{"compound": "ScGaO3", "space_group": "R3c", "system": "Sn substituting for Sc, 12.5% Sn", "method": "PBEsol", "cell length a [Å]": 5.195, "lattice parameter c [Å]": 13.76, "average of the 6 shortest interatomic distances from the doping site [Å]": 2.183, "atomic volume change ΔΩ/Ω0 [%]": 1.400}
{"compound": "RbCsO₆Cl₂", "space_group": "R3m", "method": "PBE", "cell length a [Å]": 6.248, "lattice parameter c [Å]": 18.76}
{"compound": "CuAu₂Pt₃", "space_group": "C2/m", "method": "PBE", "cell length a [Å]": 9.511, "cell length b [Å]": 2.816, "lattice parameter c [Å]": 7.788, "ρ [g cm⁻³]": 18.30, "mean nearest-neighbor separation [Å]": 2.736, "∠(a, c) of the conventional cell [degrees]": 114.9}
{"compound": "Pt₂Mn₅Re", "space_group": "P4/mmm", "method": "PBE", "cell length a [Å]": 3.775, "lattice parameter c [Å]": 7.357}
{"compound": "ZrHfN₂", "space_group": "P3̄m1", "system": "Bi(Zr) defect, 1 out of 8", "method": "LDA", "cell length a [Å]": 3.142, "lattice parameter c [Å]": 10.87, "average of the 6 shortest interatomic distances from the doping site [Å]": 2.419, "atomic volume change ΔΩ/Ω0 [%]": 2.180}
{"compound": "SiC (silicon carbide)", "space_group": "P6₃/mmc", "method": "PBEsol", "cell length a [Å]": 2.855, "lattice parameter c [Å]": 4.738}
{"compound": "H4MgZnO4", "space_group": "C2/m", "method": "PBE+D3(BJ)", "cell length a [Å]": 10.69, "cell length b [Å]": 3.185, "lattice parameter c [Å]": 5.520}
{"compound": "OsCuO₃", "space_group": "R3̄c", "system": "Au(Cu) defect, 1 out of 8", "method": "PBE", "cell length a [Å]": 5.192, "lattice parameter c [Å]": 13.76, "average of the 3 shortest interatomic distances from the doping site [Å]": 2.136, "atomic volume change ΔΩ/Ω0 [%]": 1.482}
{"compound": "stannite copper cadmium germanium selenide", "space_group": "I4̄2m", "system": "Hg(Cu) defect, 1 out of 8", "method": "PBEsol", "cell length a [Å]": 5.798, "lattice parameter c [Å]": 11.15, "average of the 4 shortest interatomic distances from the doping site [Å]": 2.643, "atomic volume change ΔΩ/Ω0 [%]": 3.133}
{"compound": "Ga₄As₃N", "space_group": "P4̄3m", "system": "Ge(As) defect, 1 out of 12", "method": "PBEsol", "cell length a [Å]": 5.374, "average of the 4 shortest interatomic distances from the doping site [Å]": 2.441, "atomic volume change ΔΩ/Ω0 [%]": 0.144}
{"compound": "NbSSe", "space_group": "P6̄m2", "method": "PBE+D3(BJ)", "cell length a [Å]": 3.357, "lattice parameter c [Å]": 12.21}
{"compound": "TaP₄", "space_group": "C2/c", "method": "PBEsol", "cell length a [Å]": 5.351, "cell length b [Å]": 11.42, "lattice parameter c [Å]": 5.911}